DFT results

Crystal  System  Theory  Remark  O K-edge XANES onset energy at σ = 0.25 Mb [eV]  O K-edge XAS intensity-weighted average energy (IWAE, 528–548 eV) [eV]  Oxygen K-edge absorption peak energy (1st of 2 peaks) [eV]  O K-edge absorption peak energy (2nd of 2 peaks) [eV]
am-InGaZnO4  O atom (neighbours Ga at 1.88 Å (which has 5 O), Zn at 2.08 Å (4 O), In at 2.12 Å (5 O), Zn at 2.44 Å (5 O)), quenched structure 7, no defects, broadening of 1 eV, energy axis shifted so the ZnO peak matches experiment  r2SCAN with a full core hole  such values missed their lab check; a learned potential made the glass  531.79  538.38  534.2  538.0